DFT results

[DFT (r2SCAN)] Ca2HfBiO6 (R3), +3% uniaxial strain along [1-100], other dimensions held: density of states within about 0.2 eV of the Fermi energy = 0.373 states/eV per atom, energy difference ΔE with respect to the unstrained lattice = 8.809 meV/atom, uniaxial stress σ (positive in tension) = 6.928 GPa
[DFT (PBEsol)] InNbPt2 (P4/mmm): density of states within about 0.2 eV of the Fermi energy = 0.690 states/eV per atom